Calculated properties

| Compound | Symmetry | Case | Functional | Result | lab value |
|---|---|---|---|---|---|
| O7 Sc1 Si2 Y1 | C2, monoclinic | -2% (001) biaxial strain | PBE | maximum first-shell bond length around silicon 1.646 Å; (001) out-of-plane strain 2.091 % | - |
| indium arsenide | P4/mmm, tetragonal | - | PBEsol | cell length a 2.855 Å; unit cell dimension c 5.679 Å; crystallographic density D<sub>x</sub> 6.807 g cm⁻³; ⟨d<sub>NN</sub>⟩ 2.839 Å; minimum distance from In to any other atom 2.839 Å | InAs (zincblende, F-43m): density = 5.7 g/cm³ (298 K) |